According to r2SCAN+U, FeNF3 (I4_1md, No. 109) has an energy above competing phases of 19 meV/atom.